DFT results

corundum (aluminium oxide), substitutional Ta impurity at the Al site, charge-state-specific ground-state geometry | hybrid DFT (HSE06) (remark: the supercell may bias an open shell's anisotropy; not checked against measurements) | slope of the formation energy with tensile biaxial strain in the (001) plane (charge +1, Fermi level at the valence band top): -172 meV/% | slope of the formation energy with tensile strain under uniaxial stress along [100] (charge +1, Fermi level at the valence band top, minimum over orientations): -75 meV/% | slope of the formation energy with tensile strain under uniaxial stress along [100] (charge +1, Fermi level at the valence band top, maximum over orientations): -39 meV/%
m-hafnium dioxide, substitutional W impurity at the Hf site paired with H at an interstitial site, charge-state-specific ground-state geometry | DFT (r2SCAN) (remark: the supercell may bias an open shell's anisotropy; not checked against measurements) | slope of the formation energy with tensile biaxial strain in the (001) plane (charge 0): -20 meV/% | slope of the formation energy with tensile strain under uniaxial stress along [100] (charge 0): 14 meV/%
α-quartz SiO2 [P3221], N on O's site next to interstitial F, in its lowest form at each charge | HSEsol (remark: the supercell may bias an open shell's anisotropy; not checked against measurements) | slope of the formation energy with tensile biaxial strain in the (001) plane (charge +1, Fermi level at the valence band top): -29 meV/% | slope of the formation energy with tensile strain under uniaxial stress along [100] (charge +1, Fermi level at the valence band top, minimum over orientations): -19 meV/% | slope of the formation energy with tensile strain under uniaxial stress along [100] (charge +1, Fermi level at the valence band top, maximum over orientations): -4 meV/%